DFT results

Mn2Co2SiGe (P-6m2), (11-20) facet, 4.0 Å thin film
functional: DFT-LDA
density of states within about 0.2 eV of the Fermi level: 1.091 states/eV per atom
spin polarisation near the Fermi level: 1.28 %
largest spin moment on one atom: 2.409 μB

MgPd2Ag6 (C2/m), (001) surface, 18.0 Å film
functional: BLYP
remark: doubtful: it includes the strain energy of another functional's geometry
surface energy: 0.63 J/m²

Y3Al4Ge2 (P31m), Al_Ge×, 27-atom simulation cell
functional: BEEF-vdW
remark: doubtful: the average over energy may be far from the value at the Fermi level itself, and can even change the other way
density of states within about 0.4 eV of the Fermi level: 0.444 states/eV per atom

BaCaZnAs2 (Cmc21), (010) surface, 8.5 Å film
functional: HSE
calculated band gap: 0.86 eV